First-principles data

- Mg2InSbN4 (space group Pmn21), (010) surface, ending in Mg2N2 over InSbN, from the bulk band edges: DFT (r2SCAN) valence band maximum below the vacuum level 5.28 eV
- PtAg3 (space group Pm-3m), (110) surface, ending in PtAg over 2 Ag: DFT (r2SCAN) workfunction 4.58 eV
- cubic Pr₃InO (space group No. 221), (100) surface plane, terminated by PrIn over Pr₂O and, on the other side, terminated by Pr₂O over PrIn: DFT (r2SCAN) average surface formation energy 0.97 J/m², directionally averaged mean tensile surface stress f 1.3 N/m
- rhombohedral hexaboron monoxide (space group No. 166), (10-11) surface plane, terminated by O over 2 B, from the bulk band edges: DFT (r2SCAN) E_vac − E_CBM 4.19 eV
- bulk 2H-molybdenum(IV) sulfide, Siᵢ migration, q=+2: CCSD(T) embedded in RPA+ (remark: The program warned of gap_may_close; this method missed its lab check) diffusion barrier in the (0 0 1) plane 1.26 eV
- GdₓY₁₋ₓVO₃ (x = 0.75) (space group No. 62), random-alloy phase: r2SCAN+U V/N 11.5 Å³/atom
- trigonal SrMg₂As₂ (space group No. 164), (10-11) surface plane, terminated by Mg over As: r2SCAN+rVV10 vertical relaxation of surface magnesium (negative towards the centre of the slab) -0.32 Å
- double perovskite Sr₂LuIrO₆, (10-1) surface plane, terminated by O over O and O: DFT (r2SCAN) mean in-plane tensile surface stress 0.9 N/m
- trigonal Ca₁₀(PO₄)₆Te (space group No. 147), (01-11) surface plane, terminated by O over Ca and O: DFT (r2SCAN) vertical relaxation of surface oxygen (negative towards the centre of the slab) 0.01 Å
- tetragonal Y₅Ga₃ (space group No. 130), (001) surface plane, terminated by Ga over 4 Y: DFT (r2SCAN) surface energy per unit area 1.12 J/m²
- ZnBeSe2 (space group P-4m2), (112) surface, ending in Se over ZnBe, from the bulk band edges: hybrid DFT (HSE06) valence band maximum below the vacuum level 6.24 eV
- orthorhombic BaLaCuS₃ (space group No. 62), (101) surface plane, terminated by Cu over S and S: DFT (r2SCAN) surface energy per unit area 0.57 J/m²
- MgHgZn2S4 (space group I-42m), Zn vacancy, in the growth that favours it most: r2SCAN with HSE06 band edges (remark: further charges may be stable) formation energy in the +4 charge state with the Fermi level at the valence band maximum 0.96 eV, formation energy in the +3 charge state with the Fermi level at the valence band maximum 0.88 eV, formation energy in the +2 charge state with the Fermi level at the valence band maximum 0.93 eV, formation energy in the 0 charge state with the Fermi level at the valence band maximum 2.34 eV, formation energy in the -1 charge state with the Fermi level at the valence band maximum 3.25 eV, formation energy in the -2 charge state with the Fermi level at the valence band maximum 4.45 eV
- GeSeS (space group P21/c), F on Se's site: r2SCAN+rVV10 with HSE06 band edges (0/+1) CTL above the VBM 1.14 eV, (0/+1) CTL below the CBM 1.47 eV, (-1/0) CTL above the VBM 1.36 eV, (-1/0) CTL below the CBM 1.25 eV
- 3C-carborundum (space group No. 216), P_C defect: r2SCAN with HSE06 band edges (remark: further charges may be stable) (0/+1) CTL below the CBM 0.04 eV [expt.: SiC (6H, P63mc): defect level below the conduction band 0.135 eV (for P, donor)]
- monoclinic ordered In₀.₂₅Al₀.₇₅N (space group No. 8), Si_Al defect, at (0.5, 0, 0.5), Wyckoff 2a: DD-RSH-CAM (0/+1) CTL above the VBM 4.05 eV, (0/+1) CTL below the CBM 0.04 eV
- corundum-type Mg₄Ta₂O₉ (space group No. 165), Oᵢ defect, in the growth limit that most favours this defect: r2SCAN with HSE06 band edges (remark: further charges may be stable) formation energy in the +3 charge state with the Fermi level at the valence band maximum 1.51 eV, formation energy in the +2 charge state with the Fermi level at the valence band maximum 1.33 eV, formation energy in the +1 charge state with the Fermi level at the valence band maximum 1.82 eV, formation energy in the 0 charge state with the Fermi level at the valence band maximum 2.89 eV, formation energy in the -2 charge state with the Fermi level at the valence band maximum 9.07 eV
- orthorhombic CuCrHfS₄ (space group No. 74), (011) surface plane, terminated by half a layer of Cr over Cu, from the bulk band edges: hybrid DFT (HSE06) valence band maximum below the vacuum level 5.18 eV
- orthorhombic Ba₄AgAuO₆ (space group No. 63), N_O defect, at (0.15, 0, 0), Wyckoff 8e, for the growth condition that minimizes the defect's E_f: r2SCAN with HSE06 band edges formation energy with the Fermi level at midgap 4.17 eV
- tetragonal Ca₄In₂O (space group No. 141), Va_Ca× defect, Wyckoff position 8e at (0, 0.25, 0.13), Ca-rich limit: DFT (r2SCAN) defect formation energy 0.62 eV
- orthorhombic Y₂Te₅ (space group No. 63): r2SCAN+rVV10 layer exfoliation energy 23.1 meV Å⁻², E_exfoliation 31 meV atom⁻¹, density of states D(E_F) of the free-standing layer 0.16 per eV per atom, single-layer work function Φ 4.92 eV, layer thickness d (between outermost atomic centres) 18.05 Å
- chalcopyrite AIS: DFT (r2SCAN) In–S nearest-neighbor distance 2.48 Å, Ag–S nearest-neighbor distance 2.56 Å
- rhombohedral ordered Cd₀.₂Zn₀.₈Se (space group No. 160), Al_Zn defect, at (0, 0, 0.2), Wyckoff 3a: hybrid DFT (HSE06) (0/+1) CTL above the VBM 1.89 eV, (0/+1) CTL below the CBM 0.02 eV
- hexagonal SrV₆O₁₁ (space group No. 194), (10-11) surface plane, terminated by O (out of 4 O) over V and, on the other side, terminated by 3 O (out of 4 O) over V and VO₄: DFT (r2SCAN) average surface formation energy 1.42 J/m², directionally averaged mean tensile surface stress f 0.5 N/m